compound, symmetry, case, method, remark, result
restructured amorphous SiO2 surface bearing free OH groups following uptake of 2.8 HCl per nm², -, surface area of 1.45 nm² per cell, r2SCAN+rVV10, "a rebuilt layer, which a real surface needn't reach; one patch of a glass that a learned potential made", "N_broken (back bonds, per cell) 8"
H diffusing outward at the Ru(10-11) surface, -, "most weakly bound H of a 10.6 atoms/nm² adlayer (7 per cell), others left on the surface, from its most stable site ≤2.15 Å deep to the most stable surface site, no tunneling", BEEF-vdW + harmonic transition-state theory on rescaled rev-vdW-DF2 geometries and vibrations, not checked against measurements; the saddle leads to a state with another adatom moved, log₁₀ rate constant (s⁻¹) at 200 °C 9.9; log₁₀ rate constant (s⁻¹) at 300 °C 10.4; log₁₀ rate constant (s⁻¹) at 400 °C 10.8
a-In-Zn-O (cation ratio In:Zn = 2:1), -, "O atom (bonded to 3 In and 1 Zn; 3.72 Å from the defect) at an O vacancy (charge +2; the missing O was bonded to 3 In; nearest metals In at 2.1 Å, In at 2.5 Å, In at 2.8 Å, Zn at 3.0 Å and Zn at 3.3 Å)", r2SCAN meta-GGA, "not checked against measurements; a learned potential made the glass; includes a lasting rearrangement of the glass; without the cell's charged background, about 0.2 eV higher per unit of positive charge; with the core hole its sign may differ", "initial-state ΔBE(O 1s) vs. the O mean in the defect-free film -0.41 eV; initial-state contribution to the O 1s binding energy shift, referenced to the same atom with no defect present -0.13 eV"
adsorbed SiH3(NiPr2) on a bare β-Si3N4 (0001) surface, -, "coverage 0.67 per nm², reacted: split into SiC6H14N (on N and Si), H (on Si) and 2 × H (on N), 1 Si-H and 2 C-H bonds opened", r2SCAN+rVV10, "not checked against measurements; the surface is metastable, as it has a lower form; other products may be lower", "adsorption energy with surface reaction, referenced to the gas-phase molecule (exothermic negative) -7.48 eV"
a-In-Zn-O (cation ratio In:Zn = 1:3), -, "O atom (bonded to 1 In and 4 Zn; 2.13 Å from the defect) at interstitial H (charge +1; as a hydroxyl; nearest metals Zn at 2.4 Å, In at 2.5 Å, Zn at 2.5 Å, In at 2.6 Å and Zn at 3.0 Å)", LAK on r2SCAN geometries, such values missed their lab check; a learned potential made the glass, ¹⁷O quadrupole coupling C_Q (eQV_zz/h) -2.48 MHz
fcc Cu with Ti at its Σ27 (115)[1-10] symmetric tilt grain boundary, -, "replacing Cu, 1.0 solute atoms per nm²", r2SCAN meta-GGA, may depend on the cell's size, "closest Ti-Cu approach 2.55 Å; Bader charge of the Ti solute 1.41 e; Δδn (normal expansion, relative to clean GB) 0.03 Å"
a-In-Ga-O (cation ratio In:Ga = 3:1), -, "H atom (neighbours In at 1.74 Å (which has 5 O), In at 2.09 Å (5 O); nearest O at 2.40 and 2.43 Å) at interstitial H (charge -1; as H on metal; nearest metals In at 1.7 Å, In at 2.1 Å, In at 2.9 Å, Ga at 3.0 Å and In at 3.6 Å)", HSE06 on r2SCAN geometries, "such values missed their lab check, which had only other elements; a learned potential made the glass; usually not the lowest form at this charge; includes a lasting rearrangement of the glass", electric quadrupole coupling constant C_Q of the ²H nucleus 0.073 MHz; asymmetry parameter of the nuclear quadrupole interaction 0.14
LiF (100), -, "ligand transfer F* + SiCl2(CH3)2 → Cl* + SiFCl(CH3)2, which hands Cl to a top Li atom (originally bonded to 5 F), surface area of 1.18 nm² per cell", r2SCAN+rVV10, -, ZPE correction to Ea (from the adsorbed state) -0.02 eV; ZPVE correction to the saddle-point energy relative to isolated reactants -0.02 eV; ΔZPE_ads (before reaction) 0 eV
palladium, Fm-3m, "under uniaxial tension along [111], all other stress components relaxed", RPBE, the same calculation in r2SCAN missed its lab check; in r2SCAN an instability sets in before the peak, ideal tensile strength (first maximum of the true stress) 18.9 GPa
zirconium monocarbide, Fm-3m, "Pt atom occupying a Zr lattice site, chemical-potential range limited by precipitation of the pure elements or by vacancies forming spontaneously, without other compounds as competing phases", r2SCAN meta-GGA, not checked against measurements, "solution energy of Pt under Zr-rich conditions, relative to bulk Pt 4.18 eV; solution energy of Pt under C-rich conditions, relative to bulk Pt 3.03 eV"
gaseous CuFCl, -, name: chlorofluorocopper, G0W0@ωB97X-D3(BJ)//ωB97X-D3(BJ), not checked against measurements, "ionization energy of occupied level 7, counted from the highest, degenerate levels grouped 15.8 eV; ionization energy of occupied level 8, counted from the highest, degenerate levels grouped 16.1 eV; ionization energy of occupied level 9, counted from the highest, degenerate levels grouped 16.7 eV; ionization energy of occupied level 10, counted from the highest, degenerate levels grouped 17.1 eV; ionization energy of occupied level 11, counted from the highest, degenerate levels grouped 18.0 eV; ionization energy of occupied level 12, counted from the highest, degenerate levels grouped 24.9 eV"
low-density amorphous InGaZnO4 (5.24 g/cm³), -, "O atom (neighbours Zn at 2.12 Å (which has 4 O), In at 2.12 Å (5 O), In at 2.16 Å (3 O), Zn at 2.27 Å (4 O); 2.98 Å from the defect) at an O vacancy holding one H (charge 0; as H on metal; the missing O was bonded to 1 In, 1 Ga and 1 Zn; nearest metals In at 1.5 Å, Ga at 1.8 Å, Zn at 2.2 Å, Zn at 3.4 Å and Zn at 3.5 Å)", LAK on r2SCAN geometries, not checked against measurements; a learned potential made the glass; this form is never the stable one in HSE06, A_iso(¹⁷O) -53.4 MHz; ¹⁷O hyperfine principal value (smallest in magnitude) -46.4 MHz; intermediate-magnitude ¹⁷O A-tensor principal component -46.7 MHz; principal ¹⁷O HFCC (largest in magnitude) -67.3 MHz
reaction Ti(CH3)Cl3* → TiCl3* + CH3* on Al-terminated γ-TiAl(110) precovered with 6.6 C2H5 per nm², -, in-plane cell area 1.37 nm², r2SCAN+rVV10//rev-vdW-DF2, "the same calculation in rev-vdW-DF2 missed its lab check on clean surfaces' barriers; the barrier may be far too high, as the path may not begin at the reactant's lowest pose; the surface itself rearranges; the energy of spin polarization is rev-vdW-DF2's; the layer rearranges into a higher form than its reference, and a lower one may exist; may include a further rebuilding of the surface; the slab's lower magnetic state isn't used; it binds differently on the clean surface", "transition-state destabilisation relative to the clean surface, both energies referenced to the gas (positive = less stable) 4.17 eV"
reaction Zr(C2H4)CpCl2* → ZrCpCl2* + C2H4* on Al-terminated D023-ZrAl3(110), -, -, harmonic transition-state theory on RPBE//rev-vdW-DF2, -, log₁₀ of the forward rate constant kf (s⁻¹) at 200 °C 12.4; log₁₀ of the forward rate constant kf (s⁻¹) at 300 °C 12.5; log₁₀ of the forward rate constant kf (s⁻¹) at 400 °C 12.5; log10 of the backward rate constant in site⁻¹ s⁻¹ at 300 °C and unit coverages 6.0
titanium aluminum carbide (Ti2AlC), P63/mmc, "Ir diffusing by the vacancy mechanism, replacing aluminum, with an aluminum-site vacancy as its partner", r2SCAN meta-GGA, this method missed its lab check, activation energy of diffusion at a fixed vacancy concentration 0.62 eV
splitting of surface-bound CH3C(O)2CHC(CH3)O into surface-bound acac and one O adatom on the (100) face of rhodium, -, acac: acetylacetonate, rev-vdW-DF2, -, "dTS(C-O), breaking bond 1.96 Å; imaginary frequency of the transition state (magnitude, rigid slab) 233 cm-1; net Bader charge of the adsorbate at the transition state -1.30 e; change in forward activation energy on including zero-point energy -0.03 eV"